Calculated properties

| compound | symmetry | functional | atomic volume [A^3/atom] |
|---|---|---|---|
| ordered In0.2Ga0.8P | I-4m2, No. 119 | PBEsol | 21 |